Calculated properties

| crystal | functional | remark | result |
|---|---|---|---|
| gas-phase reaction Y(SMe)3 → Y(SMe)2 + SMe | PBE0-D3(BJ) | not checked against measurements | bond dissociation enthalpy at 298 K 368.1 kJ/mol; reaction entropy at 298 K and 1 bar 173 J/(mol K) |
| gas-phase reaction ZnBr2 → ZnBr + Br | r2SCAN-D4//PBE0-D3(BJ) | - | bond dissociation enthalpy at 298 K 371.0 kJ/mol |